Computed values

DD-PBE0 on HSE06 geometries gives the vacancy-O pair (V$_{Si}$–O$_{i}$) in β-trisilicon tetranitride (charge -3, spin 1/2, about Cs symmetry, nucleus: N with 2 Si at 1.61 to 1.62 Å, 3.65 Å from the atom with the most spin) a ¹⁴N isotropic hyperfine coupling constant of 5.70 MHz, a ¹⁴N anisotropic hyperfine constant b (A∥ = a + 2b) of 0.89 MHz, a ¹⁴N NQCC of 1.17 MHz and a ∫(ρ↑ − ρ↓) dV over the atom's Voronoi cell of 0.017 electrons.